{"compound": "Ga2Mg", "space_group": "P6/mmm, no. 191", "method": "r²SCAN", "Ga 4s contribution to N(EF) in states per eV per Ga atom": 0.094, "Ga 4p contribution to N(EF) in states per eV per Ga atom": 0.31}
{"compound": "Nb4TiZr", "space_group": "P2/m, no. 10", "method": "r²SCAN", "Zr 4d contribution to N(EF) in states per eV per Zr atom": 1.04, "Ti 3d contribution to N(EF) in states per eV per Ti atom": 1.54, "Nb 4d contribution to N(EF) in states per eV per Nb atom": 1.02}
{"compound": "Mn3AsN", "space_group": "I4/mcm", "method": "r²SCAN", "Mn 3d contribution to N(EF) in states per eV per Mn atom": 0.10, "As 4s contribution to N(EF) in states per eV per As atom": 0.004, "As 4p contribution to N(EF) in states per eV per As atom": 0.050, "N 2p contribution to N(EF) in states per eV per N atom": 0.028}
{"compound": "Ir6Fe5W", "space_group": "Immm, no. 71", "method": "r²SCAN", "W 5d contribution to N(EF) in states per eV per W atom": 0.69, "Fe 3d contribution to N(EF) in states per eV per Fe atom": 0.59, "Ir 5d contribution to N(EF) in states per eV per Ir atom": 0.47}
{"compound": "Zn6AgPtSr2", "space_group": "C2/m, no. 12", "method": "r²SCAN", "Sr 4d contribution to N(EF) in states per eV per Sr atom": 0.79, "Pt 5d contribution to N(EF) in states per eV per Pt atom": 0.25, "Ag 4d contribution to N(EF) in states per eV per Ag atom": 0.051, "Zn 3d contribution to N(EF) in states per eV per Zn atom": 0.009}
{"compound": "Pt5Ir", "space_group": "C2/m, no. 12", "method": "r²SCAN", "Ir 5d contribution to N(EF) in states per eV per Ir atom": 2.04, "Pt 5d contribution to N(EF) in states per eV per Pt atom": 1.36}
{"compound": "V4C2AsS", "space_group": "P-6m2", "method": "r²SCAN", "V 3d contribution to N(EF) in states per eV per V atom": 0.99, "C 2p contribution to N(EF) in states per eV per C atom": 0.063, "As 4s contribution to N(EF) in states per eV per As atom": 0.015, "As 4p contribution to N(EF) in states per eV per As atom": 0.18, "S 3p contribution to N(EF) in states per eV per S atom": 0.12}
{"compound": "AlGaSr3Ge2", "space_group": "Imm2, no. 44", "method": "r²SCAN", "Sr 4d contribution to N(EF) in states per eV per Sr atom": 0.34, "Ga 4s contribution to N(EF) in states per eV per Ga atom": 0.038, "Ga 4p contribution to N(EF) in states per eV per Ga atom": 0.20, "Al 3p contribution to N(EF) in states per eV per Al atom": 0.19, "Ge 4s contribution to N(EF) in states per eV per Ge atom": 0.002, "Ge 4p contribution to N(EF) in states per eV per Ge atom": 0.14}
{"compound": "Sm2Ce2C2I2Br3", "space_group": "C2/m, no. 12", "method": "r²SCAN+rVV10", "Ce 5d contribution to N(EF) in states per eV per Ce atom": 0.26, "Ce 4f contribution to N(EF) in states per eV per Ce atom": 0.16, "Sm 5d contribution to N(EF) in states per eV per Sm atom": 0.47, "C 2p contribution to N(EF) in states per eV per C atom": 0.012, "I 5p contribution to N(EF) in states per eV per I atom": 0.030, "Br 4p contribution to N(EF) in states per eV per Br atom": 0.031}
{"compound": "HfCoIn", "space_group": "Cmcm", "method": "r²SCAN", "Hf 5d contribution to N(EF) in states per eV per Hf atom": 0.33, "Co 3d contribution to N(EF) in states per eV per Co atom": 0.32, "In 5s contribution to N(EF) in states per eV per In atom": 0.057, "In 5p contribution to N(EF) in states per eV per In atom": 0.28}
{"compound": "Y2ScRuGa3Ge2", "space_group": "Amm2", "method": "r²SCAN", "Ge 4p contribution to N(EF) in states per eV per Ge atom": 0.12}
{"compound": "Ga3Cu2Sc3", "space_group": "Cmcm, no. 63", "method": "r²SCAN", "Sc 3d contribution to N(EF) in states per eV per Sc atom": 0.71, "Cu 3d contribution to N(EF) in states per eV per Cu atom": 0.10, "Ga 4s contribution to N(EF) in states per eV per Ga atom": 0.018, "Ga 4p contribution to N(EF) in states per eV per Ga atom": 0.34}
{"compound": "ZrSc2Ba3O9", "space_group": "P-3m1, no. 164", "method": "r²SCAN", "Ba 5d contribution to N(EF) in states per eV per Ba atom": 0.046, "Sc 3d contribution to N(EF) in states per eV per Sc atom": 0.031, "Zr 4d contribution to N(EF) in states per eV per Zr atom": 0.026, "O 2p contribution to N(EF) in states per eV per O atom": 0.75}
{"compound": "Al3Rh2Ca2", "space_group": "C2/m, no. 12", "method": "r²SCAN", "Ca 3d contribution to N(EF) in states per eV per Ca atom": 0.28, "Rh 4d contribution to N(EF) in states per eV per Rh atom": 0.32, "Al 3p contribution to N(EF) in states per eV per Al atom": 0.40}
{"compound": "CaRh3SnGe", "space_group": "P-6m2", "method": "r²SCAN", "Ca 3d contribution to N(EF) in states per eV per Ca atom": 0.12, "Rh 4d contribution to N(EF) in states per eV per Rh atom": 0.46, "Sn 5s contribution to N(EF) in states per eV per Sn atom": 0.033, "Sn 5p contribution to N(EF) in states per eV per Sn atom": 0.29, "Ge 4s contribution to N(EF) in states per eV per Ge atom": 0.038, "Ge 4p contribution to N(EF) in states per eV per Ge atom": 0.29}
{"compound": "FeVSi", "space_group": "Amm2, no. 38", "method": "r²SCAN", "V 3d contribution to N(EF) in states per eV per V atom": 1.23, "Fe 3d contribution to N(EF) in states per eV per Fe atom": 0.56, "Si 3p contribution to N(EF) in states per eV per Si atom": 0.091}
{"compound": "Ni4TiHf2As4", "space_group": "Pm, no. 6", "method": "r²SCAN", "Hf 5d contribution to N(EF) in states per eV per Hf atom": 0.25, "Ti 3d contribution to N(EF) in states per eV per Ti atom": 0.59, "Ni 3d contribution to N(EF) in states per eV per Ni atom": 0.21, "As 4s contribution to N(EF) in states per eV per As atom": 0.007, "As 4p contribution to N(EF) in states per eV per As atom": 0.075}
{"compound": "ScPt2Zn", "space_group": "I4/mmm", "method": "r²SCAN", "Sc 3d contribution to N(EF) in states per eV per Sc atom": 0.46, "Pt 5d contribution to N(EF) in states per eV per Pt atom": 0.084, "Zn 3d contribution to N(EF) in states per eV per Zn atom": 0.007}
{"compound": "NiCoTi2", "space_group": "Amm2, no. 38", "method": "r²SCAN", "Ti 3d contribution to N(EF) in states per eV per Ti atom": 0.98, "Co 3d contribution to N(EF) in states per eV per Co atom": 0.39, "Ni 3d contribution to N(EF) in states per eV per Ni atom": 0.29}
{"compound": "NiDyGe2", "space_group": "Immm, no. 71", "method": "r²SCAN", "Dy 5d contribution to N(EF) in states per eV per Dy atom": 0.47, "Ni 3d contribution to N(EF) in states per eV per Ni atom": 0.37, "Ge 4s contribution to N(EF) in states per eV per Ge atom": 0.034, "Ge 4p contribution to N(EF) in states per eV per Ge atom": 0.22}
{"compound": "Zr3Ir", "space_group": "I-42m", "method": "r²SCAN", "Zr 4d contribution to N(EF) in states per eV per Zr atom": 1.02, "Ir 5d contribution to N(EF) in states per eV per Ir atom": 0.28}
{"compound": "Ba5P9", "space_group": "Fdd2, no. 43", "method": "r²SCAN+rVV10", "Ba 5d contribution to N(EF) in states per eV per Ba atom": 0.13, "P 3p contribution to N(EF) in states per eV per P atom": 0.21}
{"compound": "Pt2InAl", "space_group": "Pmmm", "method": "r²SCAN", "Pt 5d contribution to N(EF) in states per eV per Pt atom": 0.20, "In 5s contribution to N(EF) in states per eV per In atom": 0.057, "In 5p contribution to N(EF) in states per eV per In atom": 0.24, "Al 3p contribution to N(EF) in states per eV per Al atom": 0.16}
{"compound": "Ni4MgP2", "space_group": "P42/mnm, no. 136", "method": "r²SCAN", "Ni 3d contribution to N(EF) in states per eV per Ni atom": 0.52, "P 3p contribution to N(EF) in states per eV per P atom": 0.37}